At the PBEsol level, SnSi3C4 (P3m1) (-3% biaxial strain in the (0001) plane) shows a static dielectric constant of 11.

At the PBEsol level, anatase-type SnO<sub>2</sub> (I4<sub>1</sub>/amd) (under biaxial strain of +2.4% in the (001) plane) shows a static dielectric constant of 10. As measured, unstrained SnO2 (P42/mnm) has a static permittivity of 9 (ceramic).

At the PBEsol level, tetragonal BaSrF<sub>4</sub> (P4/nmm) (under biaxial strain of +0.5% in the (001) plane) shows a static dielectric constant of 8.

According to PBEsol, Li2CdSnS4 (Pmn21) (+3.6% biaxial strain in the (001) plane) has a static dielectric constant of 8.

At the PBE level, wurtzite AlAs (P6<sub>3</sub>mc) shows a static dielectric constant of 12. Experiment gives AlAs (zincblende, F-43m) a static permittivity of 10.1 (298 K).

At the PBE level, cubic C (Fd-3m) shows a static dielectric constant of 6. In experiments on it, the static permittivity is 5.68 (diamond).

At the PBEsol level, Pb2HfTiO6 (P4mm) shows a static dielectric constant of 149.

According to PBEsol, Hf3ZrO8 (P-42m) (+1% biaxial strain in the (001) plane) has a static dielectric constant of 109.

At the PBEsol level, trigonal InBN<sub>2</sub> (P3m1) (external pressure of 4 GPa) (remark: doubtful) shows a static dielectric constant of 21.

At the LDA level, sinoite (Si<sub>2</sub>N<sub>2</sub>O) (ε = +2.4% along [100], all other strain components zero) shows a static dielectric constant of 6. When unstrained Si2N2O (orthorhombic, Cmc21) is measured, the static permittivity is 6.1 (ceramic, sintered with Li2O additive).

At the PBE level, Mg2SSe (P-4m2) (+3.6% biaxial strain in the (001) plane) shows a static dielectric constant of 7.

At the PBE level, Sr2NI (R-3m) shows a static dielectric constant of 16.

At the PBE level, LaLuO3 (P3m1) shows a static dielectric constant of 24. Experiment gives LaLuO3 (perovskite, Pnma) a static permittivity of 22 (single crystal).

According to PBE, Na2NiO2 (Cmc21) (remark: doubtful) has a static dielectric constant of 9.

At the PBE+D3(BJ) level, tetragonal TiSiS<sub>4</sub> (P-4m2) (remark: doubtful) shows a static dielectric constant of 10.

According to PBEsol, YLaSi2O7 (C2) has a static dielectric constant of 11.